Simulation summary

Within transition-state theory on HSE06-D3(BJ)//r²SCAN+rVV10 with a CCSD(T) cluster correction, the etch step (*O)SiF(CH3)2 + HCl(g) → *OH + SiClF(CH3)2(g) (HCl breaking the last Si-O back bond) on (101) surface of α-cristobalite SiO2 with a single-silanol density of 4.9 nm⁻² (periodic slab with a lateral area of 1.63 nm²) (remark: r2SCAN+rVV10 missed its lab check on barriers) is found to have a log₁₀ of the barrier-crossing rate (s⁻¹ per free site) from the gas phase at 25 °C and 1 Torr of -16.0, a log₁₀ of the barrier-crossing rate (s⁻¹ per free site) from the gas phase at 250 °C and 1 Torr of -8.0, a log₁₀ of the barrier-crossing rate (s⁻¹ per free site) from the gas phase at 600 °C and 1 Torr of -3.7, a log10 of the elementary-step rate constant in s⁻¹ from the adsorbed state at T = 25 °C of -12.2, a log10 of the elementary-step rate constant in s⁻¹ from the adsorbed state at T = 250 °C of -1.8 and a log10 of the elementary-step rate constant in s⁻¹ from the adsorbed state at T = 600 °C of 3.7.